Calculated properties

With r2SCAN, we obtain for NiPd14Ga in Amm2 a Ni-3d N(EF) per eV per Ni atom of 0.66, a Pd-4d N(EF) per eV per Pd atom of 1.09, a Ga-4s N(EF) per eV per Ga atom of 0.11 and a Ga-4p N(EF) per eV per Ga atom of 0.19.
With r2SCAN, we obtain for Sc4Rh2Zn in R-3m a Sc-3d N(EF) per eV per Sc atom of 0.77, a Rh-4d N(EF) per eV per Rh atom of 0.18 and a Zn-3d N(EF) per eV per Zn atom of 0.019.
Calculations on Sc3IrGa3 in C2/m with r2SCAN yield a Sc-3d N(EF) per eV per Sc atom of 0.63, an Ir-5d N(EF) per eV per Ir atom of 0.41, a Ga-4s N(EF) per eV per Ga atom of 0.019 and a Ga-4p N(EF) per eV per Ga atom of 0.37.
With r2SCAN, we obtain for Y2NbRuSi2 in P-4m2 an Y-4d N(EF) per eV per Y atom of 0.51, a Nb-4d N(EF) per eV per Nb atom of 0.81, a Ru-4d N(EF) per eV per Ru atom of 0.83 and a Si-3p N(EF) per eV per Si atom of 0.21.
With r2SCAN, we obtain for HfRuSi in Ima2 a Hf-5d N(EF) per eV per Hf atom of 0.31, a Ru-4d N(EF) per eV per Ru atom of 0.45 and a Si-3p N(EF) per eV per Si atom of 0.12.
With r2SCAN, we obtain for Yb4Ru7Sb6 in Im-3m an Yb-5d N(EF) per eV per Yb atom of 0.22, an Yb-4f N(EF) per eV per Yb atom of 1.72, a Ru-4d N(EF) per eV per Ru atom of 0.75, a Sb-5s N(EF) per eV per Sb atom of 0.005 and a Sb-5p N(EF) per eV per Sb atom of 0.21.
Calculations on PdPt2Cu in Imma with r2SCAN yield a Pd-4d N(EF) per eV per Pd atom of 0.88, a Pt-5d N(EF) per eV per Pt atom of 1.03 and a Cu-3d N(EF) per eV per Cu atom of 0.20.
Calculations on Hf3Zn2Al3 in Cmcm with r2SCAN yield a Hf-5d N(EF) per eV per Hf atom of 0.71, a Zn-3d N(EF) per eV per Zn atom of 0.018 and an Al-3p N(EF) per eV per Al atom of 0.15.
With r2SCAN, we obtain for FeNiPd14 in Amm2 a Fe-3d N(EF) per eV per Fe atom of 0.38, a Ni-3d N(EF) per eV per Ni atom of 0.82 and a Pd-4d N(EF) per eV per Pd atom of 0.93.
Calculations on Li3Pu2ZrS6 in C2/m with r2SCAN yield a Pu-6d N(EF) per eV per Pu atom of 0.17, a Pu-5f N(EF) per eV per Pu atom of 1.69, a Zr-4d N(EF) per eV per Zr atom of 0.73 and a S-3p N(EF) per eV per S atom of 0.036.
Calculations on FrZnBi in P-6m2 with r2SCAN+rVV10 yield a Zn-3d N(EF) per eV per Zn atom of 0.002, a Bi-6s N(EF) per eV per Bi atom of 0.001 and a Bi-6p N(EF) per eV per Bi atom of 0.052.
Calculations on Mg2Pd4InSn in R-3m with r2SCAN yield a Pd-4d N(EF) per eV per Pd atom of 0.21, an In-5s N(EF) per eV per In atom of 0.079, an In-5p N(EF) per eV per In atom of 0.51, a Sn-5s N(EF) per eV per Sn atom of 0.084 and a Sn-5p N(EF) per eV per Sn atom of 0.51.